Calculated properties

* cubic nickel cobalt selenide (NiCo₅Se₈) (F4̄3m, #216): r²SCAN Ni magnetic moment -0.59 μB
* Th6Mn23-type Hf₆Co₂₃: r²SCAN Hf magnetic moment -0.27 μB
* trigonal Rb₂Pu(PO₄)₂ (P3̄, #147): r2SCAN+U Pu magnetic moment 3.60 μB
* monoclinic calcium protactinium neptunium nitride (Ca₃PaNp₂N₆) (C2/m, #12): r²SCAN Pa magnetic moment 0.14 μB
* monoclinic Ni₃Mn(PO₄)₄ (Pm, #6): r2SCAN+U Mn magnetic moment 2.75 μB
* tetragonal intermetallic NiPd₆Zn (P4/mmm, #123): r²SCAN Ni magnetic moment 1.04 μB
* tetragonal intermetallic Ba₃LaZn₄ (P4/mmm, #123): r²SCAN La magnetic moment 0.10 μB
* rhombohedral barium gadolinium oxide (BaGdO₃) (R3̄c, #167): r²SCAN Gd magnetic moment 6.64 μB, O magnetic moment -0.28 μB